DFT results

compound, space group, theory, result
Yb2OS2, P21/c, r2SCAN, mean atomic volume 18.1 Å3/atom
ordered Na0.5Li0.5O, P-6m2, r2SCAN50, mixing energy relative to LiO and NaO in the P-6m2 structure 204.5 meV per atom